magnesium iron indium nitride (Mg3FeInN4) in #33 was studied in DFT (r2SCAN), where its net moment equals 0.00 μB per atom.

Within r2SCAN+rVV10, GeTa2Te6 in #15 is found to have a net moment of 0.00 μB per atom.

mercury phosphide (HgP2) in #194 was studied in r2SCAN+rVV10, where its net moment equals 0.00 μB per atom.

sodium indate in #166 was studied in DFT (r2SCAN), where its net moment equals 0.00 μB per atom.